First-principles data

the gas-phase ligand exchange SiHF3 + AlH3 → SiH2F2 + AlH2F / transition-state theory with Eckart tunneling on PW6B95-D3(BJ)//ωB97X-D3(BJ) (remark: not checked against measurements; overstated, as the saddle lies below the reactants) / decadic logarithm of the reaction rate constant in cm³ per molecule per second at 100 °C in the high-pressure limit: -12.7 / decadic logarithm of the reaction rate constant in cm³ per molecule per second at 200 °C in the high-pressure limit: -12.8 / decadic logarithm of the reaction rate constant in cm³ per molecule per second at 300 °C in the high-pressure limit: -12.9 / decadic logarithm of the reaction rate constant in cm³ per molecule per second at 400 °C in the high-pressure limit: -12.9